At the rev-vdW-DF2//r2SCAN+rVV10 level, the reaction MoCl5 → MoCl4* + Cl* at a full inhibitor layer of butanoic acid (bound by nPrCOOH + OH* → C4H7O2* + H2O; 4.5 per nm²), less one molecule per cell, on amorphous Al2O3 with 7.2 OH per nm² (1.11 nm² cell) (remark: not checked against measurements; one patch of a glass that a learned potential made; the reference layer relaxed to a lower form; the slab has a lower form) shows a reaction energy before product desorption, relative to the separated reactants of -0.09 eV.
According to r2SCAN+rVV10, the etch step (*N)SiF3 + HCl(g) → *NH + SiClF3(g) (HCl breaking the last Si-N back bond; once the site has reacted with 2 HF) on a-Si3N4 slab carrying 4.3 F and 4.3 NH per nm² of surface (reaction site: Si, initial bonds to F: 1.57, 1.57 and 1.58 Å, to N: 1.68 Å, bond broken: 1.68 Å, cell area: 1.16 nm²) (remark: its edge-sharing tetrahedra may be unusually reactive; one patch of a glass that a learned potential made; one site of one small amorphous model; the reference surface relaxed to a lower form; the surface is metastable, as it has a lower form) has a highest occupied energy level of the slab relative to vacuum after the reaction step and removal of any gaseous product of -5.73 eV, a lowest unoccupied energy level of the slab relative to vacuum after the reaction step and removal of any gaseous product of -1.52 eV and a post-reaction outward dipole of the simulation cell minus that of the pre-reaction surface (any gas-phase product excluded) of 0.42 e Å.
At the RPBE on r2SCAN+rVV10 geometries level, single Li atom on suspended single-layer 1H-WS2 with one V_S in the top face (remark: the same calculation in r2SCAN+rVV10 missed its lab check) shows a −ΔE_ads at the most stable site, relative to the free atom of 2.01 eV and a relative energy of the deepest site (zero: adatom on pristine sheet) of -1.07 eV.
At the LAK ΔSCF on r2SCAN geometries level, an O atom (neighbours Ga at 1.83 Å (which has 4 O), In at 2.07 Å (5 O), In at 2.27 Å (5 O); 2.6 Å from the defect) at interstitial H (charge -1; as H on metal; nearest metals In at 1.9 Å, In at 2.0 Å, In at 3.6 Å, In at 3.7 Å and In at 3.7 Å) in amorphous InGaZnO4 with a low mass density of 5.53 g cm⁻³ (remark: not checked against measurements; a learned potential made the glass; usually not the lowest form at this charge; without the cell's charged background, about 0.2 eV higher per unit of positive charge) shows a ΔBE(O 1s) relative to the O mean in the defect-free film of -0.62 eV.
According to DFT (r2SCAN), decohesion at a (0001) layer of interstitial hydrogen atoms in ruthenium metal (Ru) (space group P63/mmc) (H areal density 31.58 nm⁻², i.e. 2 per 2D primitive cell, uncharged cell, interlayer spacing 2.13 Å at the cut) has an unrelaxed cleavage energy at full separation of 3.672 J m-2.
At the optB88-vdW//r2SCAN+rVV10 level, tricarbonyl(trimethylenemethane)ruthenium adsorbed on a full inhibitor layer of octylphosphonic acid (bound by OctPO3H2 + OH* → PC8H18O3* + H2O; 0.7 per nm²) on methylated a-SiO2 (SiOCH model) with 2.8 Si-CH3 and 1.4 OH per nm² (surface cell area 1.45 nm²) (remark: not checked against measurements; one patch of a glass that a learned potential made; the slab may have a lower form) shows an adsorption energy for molecular (undissociated) adsorption, negative if favourable of -0.88 eV.
According to r2SCAN+rVV10, the reaction O-H* + Hf(NMe2)4 → O-Hf(NMe2)3* + HNMe2 (Hf(NMe2)4 = tetrakis(dimethylamido)hafnium) at a full inhibitor layer of bis(dimethylamino)dimethylsilane (bound by SiMe2(NMe2)2 + H* → SiC4H12N* + C2H7N; 1.4 per nm²), less one molecule per cell, on Cu2O(100) with a bridging OH density of 5.6 nm⁻², as a model of the native oxide on Cu (surface cell area 1.43 nm²) (remark: an unconfirmed saddle) has a Bader net atomic charge of the reacting O at the saddle point of -1.26 e, a Bader net atomic charge of the reacting H at the saddle point of 0.57 e, a Bader net atomic charge of the reacting Hf at the saddle point of 2.46 e and a Bader net atomic charge of the reacting N at the saddle point of -1.25 e.
At the r2SCAN+rVV10//rev-vdW-DF2 level, Rh(111): SiH3OC(CH3)(CHC(CH3)(O))* -> SiH2OC(CH3)(CHC(CH3)(O))* + H* (remark: the same calculation in rev-vdW-DF2 missed its lab check; a lower, chelated state may have been missed; the path may rise further; the barrier may be far too high, as the path may not begin at the reactant's lowest pose; it probably has a faster way to split; only an estimate, as no saddle converged; the slab's lower magnetic state isn't used; a reactant or product has no intact minimum; further bonds break past the saddle) shows an Ea from the adsorbed reactant of 1.24 eV.
At the PBE0-D3(BJ) level, gaseous Hf(NMe2)3(OSiMe3) shows a r(Hf-N) between the central atom and the ligand of 2.028 Å, a r(Hf-O) between the central atom and the ligand of 1.950 Å, an IAO charge on the central Hf of 1.43 e and a q_Bader(Hf), central atom of 2.50 e.
At the r2SCAN on HSE06 geometries level, a C vacancy next to a Si vacancy in 4H-carborundum (4H polytype, charge -1, spin 1/2, on the quasi-cubic site of C and the quasi-cubic site of Si, about Cs symmetry, nucleus: Si with 4 C at 1.78 to 1.91 Å, 3.69 Å from the atom with the most spin, mean of 2 alike) (remark: the isotropic part lacks core polarization) shows a Si-29 contact hyperfine constant of 5.52 MHz and a ²⁹Si anisotropic hyperfine parameter b (with A∥ = a + 2b) of -0.27 MHz.
According to rev-vdW-DF2, gaseous Ga2(C10H22N2O2)(iPr)4 (C10H22N2O2 has SMILES CC(C)(C)N([O-])CCN([O-])C(C)(C)C) (from the crystal with space group P21/c, 4 formula units per primitive cell) has a permanent electric dipole moment (μ) of 4.43 D, an average length of the Ga–O bonds of 1.937 Å, an average length of the Ga–C bonds of 2.015 Å and an average length of the Ga–N bonds of 2.145 Å.
According to HSE06 ΔSCF on r2SCAN+rVV10 geometries, a Hf atom (in C12H30HfN3; bonded to 3 N, and to Si of the surface) of the adsorbed product of the step Si-H* + Hf(NEt2)4 → Si-Hf(NEt2)3* + HNEt2 on (2×1)-reconstructed Si(100) surface with each dimer atom capped by one H (adsorbed at an areal density of 0.85/nm²) (remark: not checked against measurements; the product may have lower forms; less sure for a transition metal in a compound) has a core-level Hf 4f7/2 binding-energy shift (relative to Hf bonded to 4 N in gaseous Hf(NEt2)4) of -0.01 eV.